Simulation summary

With r2SCAN+rVV10, we obtain for a C atom (bonded to N and 3 C; one of 2 alike) of gaseous bis(tert-butylamino)silane (SiH2(NHtBu)2) (isolated molecule) a carbon–nitrogen bond length of 1.47 Å and a length of the C–C bond of 1.53 Å.
Calculations on nitrogen in-diffusion at Ir(111) (the most weakly bound atom of an adsorbed layer of 5.2 N atoms/nm² (3 per cell), with the others left on the surface, from its most stable site on the surface to that up to 2.15 Å deep) with r2SCAN+rVV10 + harmonic transition-state theory on rescaled rev-vdW-DF2 geometries and vibrations (remark: not checked against measurements; metastable, as a structure with two adatoms bonded lies lower) yield a log₁₀[k(200 °C)/s⁻¹] of -12.8, a log₁₀[k(300 °C)/s⁻¹] of -8.3 and a log₁₀[k(400 °C)/s⁻¹] of -5.2.
With PBE0-D3(BJ) on r2SCAN+rVV10 geometries, we obtain for one He atom in amorphous Si2N2O (at one cell's lowest site, centred 2.48 Å from the nearest atom of the undisturbed glass, closest contact He to O 2.50 Å) (remark: not checked against measurements; a learned potential made the glass) an E(host + dissolved gas) − E(host) − E(free gas) of 0.08 eV.
With PBE0-D3(BJ)//ωB97X-D3(BJ), we obtain for the gas-phase dissociation Ta(NtBu)Br3 → Ta(NtBu)Br2 + Br (remark: not checked against measurements) a BDE(0 K) of 4.26 eV.
With RPBE-D3(0) on r2SCAN+rVV10 geometries, we obtain for one N atom on unsupported pristine single-layer graphene (remark: barely checked against measurements) a binding energy at the most stable site (relative to the free atom, positive if bound) of 0.65 eV and an energy relative to ½ N2 (at its deepest site) of 4.38 eV.
Calculations on an O vacancy in amorphous In-Ga oxide (In:Ga = 1:2) (180-atom sample no. 8, Fermi level at the conduction band minimum, against ½O2) with HSE06 (relaxed in HSE06) (remark: a learned potential made the glass; not checked against measurements; corrected for the glass's own relaxation) yield an E<sub>form</sub> (q = +2, most stable site) of 2.12 eV.
Calculations on a surface Ru atom (bonded to 2 H, 6 Al and 4 Ru; 0.1 Å above the adsorbate-free surface's top heavy atom; one of 3 alike) beside reacted trisilylamine (split into H4NSi3 (on Al and Ru) and 5 × H (on Ru)) on clean RuAl(110) slab (coverage 1.00 per nm²) with r2SCAN ΔSCF on r2SCAN+rVV10 geometries (remark: its lab check passed, but had no case like this; other products may be lower) yield a ruthenium 3d5/2 core-electron binding energy shift (ΔCEBE) from the same level in the substrate of 0.05 eV, a Ru 3d5/2 XPS shift due to initial-state effects, measured from the substrate's own peak of 0.12 eV and a final-state contribution to the Ru 3d5/2 core-level shift relative to the substrate peak of -0.07 eV.
Calculations on the etch step *CuI + *I → CuI2(g) (the Cu is an adatom, and takes I from the terrace) on Cu(100) with 3.9 I per nm² on its terrace (1.01 nm² cell) with r2SCAN+rVV10 yield a copper-iodine distance in the transition-state geometry, for the bond that forms of 3.20 Å, a length of the shortest of 3 scissile Cu-I bonds in the transition-state geometry of 2.61 Å, a Cu–I separation at the saddle point (longest of 3 bonds broken in the reaction) of 3.19 Å and a lower bound on the magnitude of the transition-state imaginary frequency of 26 cm-1.